Calculated properties

A surface Al atom (bonded to 3 N, and to As of the adsorbate; level with the adsorbate-free surface's top heavy atom; one of 2 alike) beside reacted AsH3 (split into AsH2 (on Al) and H (on N)) on pristine AlN (10-10) facet (coverage 1.08 per nm²) was studied in HSE06 ΔSCF on r2SCAN+rVV10 geometries (remark: its lab check passed, but had no case like this; its calibration, in a metal, may not carry over; other products may be lower), where its Al 2p3/2 BE (vs. E_vac of the adsorbate-free surface, one-point calibration to experiment) equals 77.66 eV.